Calculated properties

Q: What does r2SCAN+rVV10 give for Ta₂Sb₂S₇ in Imm2?
A: The nearest neighbours (Ta–S) is 2.40 Å and the nearest neighbours (Sb–S) is 2.48 Å.

Task: estimate the r²SCAN result for Pd₂Au₆Ga in P1̄.
Answer: nearest neighbours (Pd–Ga) 2.58 Å, nearest neighbours (Au–Ga) 2.74 Å and nearest neighbours (Au–Au) 2.77 Å

Task: estimate the r2SCAN+rVV10 result for C₁₀H₁₂N₂O₂S in P1̄.
Answer: nearest neighbours (H–N) 1.02 Å, nearest neighbours (C–H) 1.08 Å, nearest neighbours (C–O) 1.22 Å, nearest neighbours (C–N) 1.33 Å, nearest neighbours (C–C) 1.39 Å and nearest neighbours (C–S) 1.68 Å

Task: estimate the r2SCAN+rVV10 result for Rb₂Ge₂S₅ in C2/c.
Answer: nearest neighbours (Ge–S) 2.12 Å and nearest neighbours (Rb–S) 3.26 Å

Task: estimate the r²SCAN result for Sc₂MgAg₃ in P3̄m1.
Answer: nearest neighbours (Mg–Ag) 2.90 Å and nearest neighbours (Sc–Ag) 2.90 Å

Task: estimate the r²SCAN result for ZrTa₈Nb₂ in C2/m.
Answer: nearest neighbours (Ta–Nb) 2.81 Å, nearest neighbours (Ta–Ta) 2.82 Å and nearest neighbours (Zr–Ta) 2.96 Å

Q: What does r²SCAN give for Sc4Co2CuZn in R-3m?
A: The nearest neighbours (Sc–Cu) is 2.75 Å, the nearest neighbours (Sc–Co) is 2.77 Å and the nearest neighbours (Sc–Zn) is 2.80 Å.

Task: estimate the r²SCAN result for Li6NBr3 in P21/c.
Answer: nearest neighbours (Li–N) 1.91 Å and nearest neighbours (Li–Br) 2.61 Å

Q: What does r²SCAN give for SrFe₂Si₂ in I4/mmm?
A: The nearest neighbours (Fe–Si) is 2.32 Å and the nearest neighbours (Sr–Si) is 3.31 Å.

Q: What does r2SCAN+rVV10 give for In₅Ga₂Bi₅ in C2/m?
A: The nearest neighbours (In–Ga) is 2.84 Å, the nearest neighbours (Ga–Bi) is 2.88 Å and the nearest neighbours (In–In) is 3.12 Å.

Task: estimate the r2SCAN+rVV10 result for C₁₂H₈AgN₃O₃S in P1̄.
Answer: nearest neighbours (C–H) 1.08 Å, nearest neighbours (O–N) 1.25 Å, nearest neighbours (C–N) 1.31 Å, nearest neighbours (C–C) 1.38 Å, nearest neighbours (C–S) 1.72 Å and nearest neighbours (Ag–N) 2.19 Å

Q: What does r²SCAN give for YNiRh in Imma?
A: The nearest neighbours (Ni–Ni) is 2.50 Å, the nearest neighbours (Ni–Rh) is 2.58 Å and the nearest neighbours (Y–Ni) is 2.97 Å.

Task: estimate the r2SCAN+rVV10 result for La₂OI₃ in C2/m.
Answer: nearest neighbours (La–O) 2.41 Å and nearest neighbours (La–I) 3.24 Å

Task: estimate the r2SCAN+U result for K₃NpTi₂O₈ in P3̄m1.
Answer: nearest neighbours (Ti–O) 1.69 Å, nearest neighbours (Np–O) 2.14 Å and nearest neighbours (K–O) 2.50 Å

Q: What does r2SCAN+U+rVV10 give for NaTl₂CrBr₆ in P2₁/c?
A: The nearest neighbours (Cr–Br) is 2.52 Å, the nearest neighbours (Na–Br) is 2.87 Å and the nearest neighbours (Tl–Br) is 3.29 Å.

Q: What does r2SCAN+rVV10 give for Rb₃Sc₂InS₆ in C2/m?
A: The nearest neighbours (Sc–S) is 2.62 Å, the nearest neighbours (In–S) is 2.66 Å and the nearest neighbours (Rb–S) is 3.24 Å.